Calculated properties

formula & symmetry & theory & result \\
\hline
Nb$_{6}$PdAu & Pm$\bar{3}$ & DFT (r2SCAN) & net moment 0.0 μB/atom \\
Cs$_{2}$NaGdHF$_{5}$ & I4mm & r2SCAN+U, at the ground state's structure & estimated depth of Ce³⁺'s 5d level below the conduction band 1.20 eV \\
Ga$_{2}$SiO$_{5}$ & Pnnm & DFT (r2SCAN) & hole self-trapping energy 0.99 eV; depth of the self-trapped hole's level 2.24 eV \\
Ca$_{2}$Pd$_{6}$Si & R$\bar{3}$m & DFT (r2SCAN) & energy above competing phases -37 meV/atom; states at Fermi level 0.20 per eV per atom \\